When Se (space group No. 221) is calculated with LDA (remark: doubtful: it includes the strain energy of another functional's geometry), the relative energy vs. the P3121 polymorph is 68.82 meV atom⁻¹.